| Crystal | Symmetry | System | Theory | Remark | Result |
|---|---|---|---|---|---|
| vitreous WO3 | - | reaction W-O + HF → W-F + H-O of one molecule with one W-O bond, for one representative 1.93 Å W–O bond, attacked W coordinated by 6 O, leaving O by 2 W, W–O–W angle 109° | transition-state theory on r²SCAN+rVV10 | not checked against measurements; a learned potential made the glass; its cells are open ones, with large voids; the attacked bond doesn't fully break; no tunnelling or back reaction | log10 of the prefactor in s⁻¹ (including the zero-point term, 25 °C) 12.8; log10 of the prefactor in s⁻¹ (including the zero-point term, 400 °C) 12.0; log10 of the prefactor in s⁻¹ (including the zero-point term, 900 °C) 11.8 |
| the reaction Si3H8* → SiH3SiH2* + SiH3* on Co/Si-terminated CoSi(100) precovered with 3.4 CH2CHCH2 per nm² | - | 1.17 nm² cell | r²SCAN+rVV10//rev-vdW-DF2 | the same calculation in rev-vdW-DF2 missed its lab check on clean surfaces' barriers; the barrier may be far too high, as the path may not begin at the reactant's lowest pose; the layer rearranges into a higher form than its reference, and a lower one may exist; a lower path, on which other bonds change too, may exist; the slab's lower magnetic state isn't used | energy of the transition state relative to the gas-phase reactant 0.45 eV; energy of the transition state less that on the clean surface, both relative to the gas 3.97 eV |
| alpha-Al2O3 | R-3c | Cl on O's site next to Ga on Al's site, in its lowest form at each charge | r2SCAN meta-GGA | not checked against measurements | relaxation volume (charge -1, Fermi level at the valence band top) 24.8 Å³; relaxation volume (charge -1, Fermi level at the conduction band bottom) 16.8 Å³; slope of the formation energy with tensile biaxial strain in the (001) plane (charge -1, Fermi level at the valence band top) -805 meV/%; slope of the formation energy with tensile strain under uniaxial stress along [100] (charge -1, Fermi level at the valence band top, minimum over orientations) -318 meV/%; slope of the formation energy with tensile strain under uniaxial stress along [100] (charge -1, Fermi level at the valence band top, maximum over orientations) -249 meV/% |
| single Pb atom on Se-deficient freestanding monolayer 1T-HfSe2, one Se atom removed from the top surface | - | adsorbed from above | r²SCAN+rVV10 | the spin state depends on the k-mesh | Hirshfeld moment of Pb 0.01 μB; net spin moment 2 μB |
| c-Si | - | defect pair of substitutional gold and substitutional selenium, charge +1, spin 1, about C3v symmetry, nucleus: Au with 3 Si at 2.40 Å and 1 Se at 2.74 Å, part of the defect and with the most spin | r²SCAN on HSE06 geometries | the ground state is unsure | net spin on the atom (in its Voronoi cell) 0.351 electrons |
| cubic C | Fd-3m | oxygen-vacancy complex, lowest formation energy configuration for each q | HSE06 hybrid DFT | - | relaxation volume (charge +1, Fermi level at the valence band top) 0.7 Å³; relaxation volume (charge +1, Fermi level at the conduction band bottom) 1.6 Å³; slope of the formation energy with tensile biaxial strain in the (001) plane (charge +1, Fermi level at the valence band top, minimum over orientations) -90 meV/%; slope of the formation energy with tensile biaxial strain in the (001) plane (charge +1, Fermi level at the valence band top, maximum over orientations) -13 meV/%; slope of the formation energy with tensile strain under uniaxial stress along [110] (charge +1, Fermi level at the valence band top, minimum over orientations) -60 meV/%; slope of the formation energy with tensile strain under uniaxial stress along [110] (charge +1, Fermi level at the valence band top, maximum over orientations) 47 meV/% |
| reaction Cu(P(CH3)3)(acac)* → Cu(CH3C(O)CHC(CH2)O)(P(CH3)3)* + H* on Al-terminated θ-CuAl2(001) precovered with 15.9 Al per nm² | - | 1.83 nm² cell, acac: acetylacetonate | optB88-vdW//rev-vdW-DF2 | the same calculation in rev-vdW-DF2 missed its lab check on clean surfaces' barriers; the surface itself rearranges | energy of the transition state relative to the gas-phase reactant -1.80 eV |
| the reaction SiH2I2* → SiHI2* + H* on Si-terminated tetragonal MoSi2(112) precovered with 5.6 I per nm² | - | 1.24 nm² cell | harmonic transition-state theory on optB88-vdW//rev-vdW-DF2 | the same calculation in rev-vdW-DF2 missed its lab check on clean surfaces' barriers; the barrier may be far too high, as the path may not begin at the reactant's lowest pose; the surface itself rearranges; the layer rearranges into a higher form than its reference, and a lower one may exist; the search may have missed a lower arrangement of the layer | log10 of the reaction probability per collision from the gas (300 °C, if the layer doesn't block it) -12.0 |
| cubic IrAl | Pm-3m | random substitution of aluminum by silicon, Al-site fraction 6%, overall site fraction 2.8/100 | DFT (PBEsol) | - | shortest distance from Si to the nearest Si 3.06 Å; shortest distance from Si to the nearest Al 2.98 Å; shortest distance from Si to the nearest Ir 2.51 Å; shortest distance from Al to the nearest Al 2.94 Å; shortest distance from Al to the nearest Ir 2.55 Å; shortest distance from Ir to the nearest Ir 2.88 Å |
| a-In–Ga–Zn–O with cation ratio In:Ga:Zn = 1:1:2 | - | Ga atom (neighbours O at 1.81, 1.86, 1.87 and 1.88 Å; nearest metal Ga at 3.06 Å; 2.45 Å from the defect) at interstitial H (charge +1; as a hydroxyl; nearest metals Ga at 2.5 Å, Zn at 2.6 Å, Ga at 2.7 Å, In at 2.7 Å and In at 2.8 Å) | r2SCAN meta-GGA | not checked against measurements; a learned potential made the glass; includes a lasting rearrangement of the glass; without the cell's charged background, about 0.2 eV higher per unit of positive charge; with the core hole its sign may differ | initial-state Ga 1s binding-energy shift (relative to its element's mean in the defect-free film) 0.42 eV; initial-state Ga 1s binding-energy shift (relative to the same atom without the defect) 0.48 eV |
| zinc-blende SiGe | - | iron dopant on a silicon site, an ordered alloy, charge -1, spin 5/2, about Td symmetry, nucleus: Ge with 3 Si at 2.39 Å and 1 Fe at 2.43 Å, 2.43 Å from the atom with the most spin, mean of 4 alike | PBEsol on HSE06 geometries | the ground state is unsure; the isotropic part lacks core polarization | isotropic ⁷³Ge hyperfine coupling a -4.05 MHz; axial ⁷³Ge hyperfine coupling b (A∥ = a + 2b) -0.98 MHz |
| V_N defect in the interface region of Si3N4 on GaN(1-100) | - | distance into GaN from interface 2: 0.5 Å, first coordination shell of 3 Ga and 1 Si | HSE06 hybrid DFT | one site in one model; a metastable level; includes a wider rearrangement of the stack; not converged with the cell's size; this method missed its lab check; includes rebonding | vertical level above valence band of GaN (charge +2 to +1) 2.73 eV; relaxation energy after the vertical transition (charge +2 to +1) 1.71 eV; mass-weighted displacement ΔQ between the charge states (+2/+1) 11.2 amu^½ Å |
| hydroxylated bixbyite In2O3(111), with 3.4 bridging OH per nm² | - | reaction O-In(NMe2)2* + H2O → O-In(NMe2)(OH)* + HNMe2 (co-reactant's ligand exchange; following O-H* + In(NMe2)3 → O-In(NMe2)2* + HNMe2; the grafted In is bonded to two O of the surface), 1.78 nm² cell | ωB97M-V//r²SCAN+rVV10 | r2SCAN+rVV10 missed its lab check on barriers; a higher saddle may lie on the way; the barrier may be largely the molecule's release from another site | activation barrier (from the adsorbed state) 0.80 eV; transition-state energy (relative to the separated reactants) -0.48 eV; reverse barrier (from the adsorbed products) 0.44 eV; overall barrier (largest rise from any state to a later one, desorption included) 1.15 eV |
| Ge-for-Ga substitution at a Ga dangling bond with three N back-bonds near the interface of SiO2 on polar GaN surfaces | - | depth 0.6 Å in the GaN, Ga-polar (0001) face against SiO2, interface 1 | HSE06 hybrid DFT | one site in one model; the defect moves or rebonds away from this site; this method missed its lab check | transition level above valence band of GaN (+2/+1) 1.21 eV |
| amorphous Ga-Zn mixed oxide with a molar Ga-to-Zn ratio of 2:1 | - | Ga atom (bonded to 4 O; 3.22 Å from the defect) at interstitial H (charge +1; as a hydroxyl; nearest metals Ga at 2.4 Å, Ga at 2.6 Å, Zn at 2.6 Å, Ga at 2.6 Å and Zn at 3.2 Å) | r2SCAN meta-GGA | such values missed their lab check; a learned potential made the glass | quadrupole coupling C_Q of ⁷¹Ga -12.8 MHz; field-gradient asymmetry η 0.68 |
| α-quartz SiO2 | - | oxygen divacancy, spin magnetic moments of 0 and 1 μB in charge states +2 and +1, respectively | DD-r²SCAN | one charge is never the lowest (negative U); an unsure charge correction | mass-weighted displacement ΔQ between the charge states (+2/+1) 3.23 amu^½ Å; largest displacement of an atom between the charge states (+2/+1) 0.53 Å |
| H interstitial in amorphous In-W-O (In:W = 5:1) | - | 165-atom supercell, sample 1 | r²SCAN + transition-state theory | a learned potential made the glass; the activation energy is too high, to judge by measurements on In-Ga-Zn oxides | activation energy of the defect's diffusivity (charge +1, 100 to 400 °C) 1.35 eV; log10 of the diffusivity's Arrhenius prefactor in cm²/s (charge +1, 100 to 400 °C) -1.0 |
| surface reaction MoI4_ads → MoI3_ads + I_ads on Mo(110) with 10.7 × 10¹⁴ cm⁻² of preadsorbed NH | - | slab cell with a surface area of 1.12 nm² | harmonic transition-state theory on r²SCAN+rVV10//rev-vdW-DF2 | the same calculation in rev-vdW-DF2 missed its lab check on clean surfaces' barriers; the barrier may be far too high, as the path may not begin at the reactant's lowest pose; the layer rearranges into a higher form than its reference, and a lower one may exist; may be too fast, as any rise to the separated fragments isn't counted | log10 of the reaction probability per collision from the gas (300 °C, if the layer doesn't block it) 0.0 |
| intermediate in the aqueous cleavage of the Si-O bond of Si(OSi(OH)3)(OH)2-OSi(OH)3 (a cluster model of SiO2) by water (helped by H3PO4) | - | 3 further explicit waters, etchant at 1 mol/L, associative path; at this point: adduct | ωB97M-V/SMD//B3LYP-D4 | - | Si-O Wiberg bond order (bond to the leaving group) 0.68; intrinsic atomic orbital charge on the central Si 1.90 e; intrinsic atomic orbital charge on the leaving O -1.02 e |
| wurtzite AlN | - | defect pair of a scandium dopant on an aluminum site and a titanium dopant on an aluminum site, charge -1, spin 1, about Cs symmetry, nucleus: Ti with 4 N at 2.03 to 2.22 Å, part of the defect and with the most spin | HSE06 hybrid DFT | transition-metal guests' couplings missed their lab check; much of the isotropic part may be the PAW potential's error; the orbital term is left out, and may be large | isotropic ⁴⁷Ti hyperfine coupling a 24.0 MHz |
| rutile SnO2 | P42/mnm | Sc on Sn's site, charge +1, spin 1, about C2v symmetry, nucleus: Sn with 6 O at 2.04 to 2.09 Å, 4.81 Å from the atom with the most spin, mean of 4 alike | HSE06 hybrid DFT | - | net spin on the atom (in its Voronoi cell) 0.000 electrons |
| Sn at the Ir(111)/α-quartz SiO2(0001) coincidence interface with O-terminated SiO2 | - | lowest-energy site, one solute atom per 0.83 nm², 13:4 surface unit cell match, twist angle 13.9°, SiO2 strain -0.4% and -0.4% | r2SCAN meta-GGA | an idealized interface, with no sites tried inside the SiO2; the partner has distorted | shortest Sn-O distance from the solute 1.98 Å; Bader charge of the Sn solute 1.56 e; Voronoi volume of the Sn solute 15.5 Å³ |
| amorphous In-Ga mixed oxide with a molar In-to-Ga ratio of 1:1 | - | In atom (bonded to 6 O; 3.18 Å from the defect) at interstitial H (charge -1; as H on metal; nearest metals In at 1.8 Å, In at 2.1 Å, Ga at 2.7 Å, In at 3.2 Å and Ga at 3.4 Å) | HSE06 on r²SCAN geometries | such values missed their lab check, which had only other elements; a learned potential made the glass; usually not the lowest form at this charge; includes a lasting rearrangement of the glass | quadrupole coupling C_Q of ¹¹⁵In 219 MHz |
| Ru | Fm-3m | in shear on (001) along [110], other stresses relaxed | r2SCAN meta-GGA | past the first instability in r2SCAN | volume change (at 7% shear strain) 0.5 %; volume change (at 10.5% shear strain) 1.0 %; volume change (at 14% shear strain) 1.7 %; volume change (at 17.5% shear strain) 2.6 %; volume change (at 21% shear strain) 3.6 %; volume change (at 24.5% shear strain) 4.6 % |